First-principles data

r2SCAN gives a neutral selenium antisite on the gallium site in a sheet of GaSe (36-atom simulation cell) a thickness d from the bottommost to the topmost atom of 4.900 Å, an average nearest-neighbor outward relaxation at the defect site of 0.229 Å and a greatest distance moved by any host atom of 0.246 Å.

r2SCAN predicts that a neutral Te vacancy (site 4 of 6) in a sheet of BiIn3Te6 (40-atom cell) has a thickness d from the bottommost to the topmost atom of 10.64 Å, an average nearest-neighbor outward relaxation at the defect site of -0.167 Å and a greatest distance moved by any host atom of 0.883 Å.

r2SCAN predicts that a neutral astatine-site vacancy in a sheet of LaOAt (24-atom simulation cell) has a thickness d from the bottommost to the topmost atom of 6.407 Å, an average nearest-neighbor outward relaxation at the defect site of 0.003 Å and a greatest distance moved by any host atom of 0.035 Å.

r2SCAN gives I substituting for S (site 2 of 3) in a sheet of MoVS3Se (5.56% I) a thickness d from the bottommost to the topmost atom of 3.586 Å, an average distance from the dopant site to its 3 nearest neighbors of 2.771 Å and a relative variation of the area per atom of 1.086 %.

r2SCAN gives a sulfur-on-iodine substitution (2-fold site) in a sheet of PdTeI2 (6.25% S-doped) a thickness d from the bottommost to the topmost atom of 7.409 Å, an average distance from the dopant site to its 2 nearest neighbors of 2.503 Å and a relative variation of the area per atom of -0.841 %.

r2SCAN predicts that a neutral P-on-Si antisite in a sheet of SiP (64-atom cell) has a thickness d from the bottommost to the topmost atom of 4.318 Å, an average nearest-neighbor outward relaxation at the defect site of -0.017 Å and a greatest distance moved by any host atom of 0.042 Å.

HSE06+D3 predicts that a 2D form of BiSb3Se4Te2 (Cm) (3-layer) (remark: doubtful: the cell may not be fully relaxed) has a thickness d from the bottommost to the topmost atom of 27.20 Å and a mean interlayer distance of 9.991 Å.

HSE06 gives a neutral Co-on-Mn antisite in a sheet of Mn2CoO6 (27-atom cell) (remark: not the ground state) a thickness d from the bottommost to the topmost atom of 1.875 Å, an average nearest-neighbor outward relaxation at the defect site of -0.021 Å and a greatest distance moved by any host atom of 0.027 Å.

r2SCAN predicts that a neutral tellurium-site vacancy (site 2 of 3) in a sheet of Sb6STe8 (30-atom simulation cell) has a thickness d from the bottommost to the topmost atom of 7.819 Å, an average nearest-neighbor outward relaxation at the defect site of -0.077 Å and a greatest distance moved by any host atom of 0.660 Å.

r2SCAN gives a neutral chlorine-site vacancy (site 3 of 3) in a sheet of Nb3TeCl7 (33-atom simulation cell) a thickness d from the bottommost to the topmost atom of 3.811 Å, an average nearest-neighbor outward relaxation at the defect site of 0.061 Å and a greatest distance moved by any host atom of 0.107 Å.

PBEsol gives a (001) film of Au2Al (about 11 Å thick) (remark: doubtful) a thickness d from the bottommost to the topmost atom of 8.910 Å.

PBEsol gives a neutral indium-site vacancy in a sheet of InSb2Se (36-atom simulation cell) a thickness d from the bottommost to the topmost atom of 5.334 Å, an average nearest-neighbor outward relaxation at the defect site of -0.529 Å and a greatest distance moved by any host atom of 0.596 Å.

r2SCAN gives a vanadium-on-tin substitution in a sheet of TiSn2S6 (25% V-doped) a thickness d from the bottommost to the topmost atom of 2.897 Å, an average distance from the dopant site to its 6 nearest neighbors of 2.415 Å and a relative variation of the area per atom of -2.943 %.

r2SCAN gives a neutral hafnium-site vacancy (next to 3 Se and 3 Te) in a sheet of Hf2PtSe3Te3 (27-atom simulation cell) a thickness d from the bottommost to the topmost atom of 3.454 Å, an average nearest-neighbor outward relaxation at the defect site of -0.052 Å and a greatest distance moved by any host atom of 0.618 Å.

HSE06 predicts that a neutral selenium-site vacancy (next to 1 Pt and 2 Sn) in a sheet of SnPtS2Se2 (36-atom simulation cell) has a thickness d from the bottommost to the topmost atom of 3.321 Å, an average nearest-neighbor outward relaxation at the defect site of 0.102 Å and a greatest distance moved by any host atom of 0.702 Å.

PBEsol predicts that a neutral chlorine-site vacancy in a sheet of CoCl3 (32-atom simulation cell) has a thickness d from the bottommost to the topmost atom of 2.691 Å, an average nearest-neighbor outward relaxation at the defect site of 0.191 Å and a greatest distance moved by any host atom of 0.234 Å.